{"compound": "spherocobaltite (cobalt(II) carbonate)", "system": "B_C, 12.5% B", "method": "r2SCAN meta-GGA", "remark": "not the ground state", "a [Å]": 4.647, "c-axis lattice parameter [Å]": 14.72, "mean dopant–neighbour distance over the 3 closest atoms [Å]": 1.377, "change in average atomic volume [%]": -0.751}
{"compound": "SnGeO4", "space_group": "I-4m2", "method": "r2SCAN meta-GGA", "a [Å]": 3.864, "c-axis lattice parameter [Å]": 9.685, "ρ_calc [g/cm3]": 5.866, "mean NN distance [Å]": 1.920, "minimum interatomic distance [Å]": 1.864}
{"compound": "Cu4SrAs2", "space_group": "R-3m, no. 166", "system": "S_As, 7.14% S", "method": "r2SCAN meta-GGA", "a [Å]": 4.146, "c-axis lattice parameter [Å]": 23.81, "mean dopant–neighbour distance over the 4 closest atoms [Å]": 2.446, "change in average atomic volume [%]": 0.250}
{"compound": "Sc3AlN4", "space_group": "Pmmm", "system": "under +0.75% of biaxial strain in the (100) plane ({110} on the underlying cubic axes)", "method": "GGA-PBEsol", "a [Å]": 3.084, "lattice parameter b [Å]": 4.450, "c-axis lattice parameter [Å]": 6.210}
{"compound": "Hf4CN3", "space_group": "Cmmm, no. 65", "system": "B_N (site 1 of 2), 1 in 12", "method": "GGA-PBEsol", "a [Å]": 6.414, "lattice parameter b [Å]": 9.075, "c-axis lattice parameter [Å]": 3.211, "mean dopant–neighbour distance over the 6 closest atoms [Å]": 2.288, "change in average atomic volume [%]": 1.137}
{"compound": "TiHfS2Se2", "space_group": "P3m1, no. 156", "system": "Bi_Se (next to 3 Hf), 1 in 8", "method": "r2SCAN+D3(BJ)", "a [Å]": 3.555, "c-axis lattice parameter [Å]": 12.19, "mean dopant–neighbour distance over the 3 closest atoms [Å]": 3.077, "change in average atomic volume [%]": 0.355}
{"compound": "nickel germanide", "system": "(001)-cut slab, about 9 Å thick", "method": "GGA-PBE", "a [Å]": 3.480, "lattice parameter b [Å]": 5.392, "mean NN distance [Å]": 2.364, "vertical distance between the top and bottom atoms [Å]": 7.674}
{"compound": "InGa2AlO6", "space_group": "R3", "system": "Ge substituting for In, 1 in 4", "method": "GGA-PBEsol", "a [Å]": 5.067, "c-axis lattice parameter [Å]": 13.62, "mean dopant–neighbour distance over the 6 closest atoms [Å]": 2.083, "change in average atomic volume [%]": -0.546}
{"compound": "ZrCaSi2", "system": "(010)-cut slab, about 8 Å thick (on the ordered crystal's own axes)", "method": "GGA-PBE", "a [Å]": 3.757, "lattice parameter b [Å]": 10.45, "mean NN distance [Å]": 2.640, "vertical distance between the top and bottom atoms [Å]": 6.842}
{"compound": "ZnMgO2", "space_group": "P-4m2, no. 115", "method": "GGA-PBEsol", "a [Å]": 3.248, "c-axis lattice parameter [Å]": 4.480}
{"compound": "WNbO4", "system": "(100)-cut slab, about 10 Å thick ({110} on the underlying tetragonal axes)", "method": "GGA-PBEsol", "a [Å]": 2.763, "lattice parameter b [Å]": 7.036, "mean NN distance [Å]": 1.958, "vertical distance between the top and bottom atoms [Å]": 9.842}
{"compound": "Hf2TiVN4", "space_group": "P2/m", "method": "GGA-PBE", "a [Å]": 5.320, "lattice parameter b [Å]": 3.131, "c-axis lattice parameter [Å]": 5.418}
{"compound": "manganese(II) sulfide", "space_group": "R-3m, no. 166", "system": "Cl_S, 1 in 14", "method": "GGA-PBEsol", "a [Å]": 3.561, "c-axis lattice parameter [Å]": 8.689, "mean dopant–neighbour distance over the 6 closest atoms [Å]": 2.739, "change in average atomic volume [%]": -0.261}
{"compound": "Ti2ZrHfS8", "space_group": "P2/m, no. 10", "method": "PBE+D3(BJ)", "a [Å]": 6.059, "lattice parameter b [Å]": 3.504, "c-axis lattice parameter [Å]": 11.25, "conventional-cell β [degrees]": 90.02}
{"compound": "WMoS3Te", "space_group": "P3m1", "system": "Bi substituting for W (next to 3 S and 3 Te), 1 in 6", "method": "PBE+D3(BJ)", "a [Å]": 3.255, "c-axis lattice parameter [Å]": 25.27, "mean dopant–neighbour distance over the 6 closest atoms [Å]": 2.898, "change in average atomic volume [%]": 2.819}
{"compound": "PdPtGe2", "space_group": "Pmn2_1, no. 31", "method": "GGA-PBE", "a [Å]": 3.694, "lattice parameter b [Å]": 5.815, "c-axis lattice parameter [Å]": 6.235, "ρ_calc [g/cm3]": 11.08, "mean NN distance [Å]": 2.514, "minimum interatomic distance [Å]": 2.507}